DFT results

r2SCAN meta-GGA run on Sr₂Au₄AlGe₃ (space group P-4m2) finished: mean Bader effective charge QB of Sr = 1.43 e, mean Bader effective charge QB of Au = -1.16 e, mean Bader effective charge QB of Al = 1.57 e, mean Bader effective charge QB of Ge = 0.07 e